First-principles data

RPBE gives H at the coincidence boundary between W (001) and TiN (001) (one solute atom per 0.80 nm², matched at 8:9 surface cells, rotated by 45°, TiN strained by -0.2% and -0.2%) (remark: not checked against measurements; an idealized interface, with no sites tried inside the TiN) a min E_seg vs. interstitial solute in bulk W (E_seg < 0: segregation favored) of -1.14 eV.
PBEsol predicts that C at the W Σ3 (112) symmetric tilt GB with [1-10] tilt axis (bcc) (one solute atom per 0.74 nm²) (remark: the same calculation in r2SCAN missed its lab check) has a min E_seg vs. interstitial solute in bulk W (E_seg < 0: segregation favored) of -1.67 eV.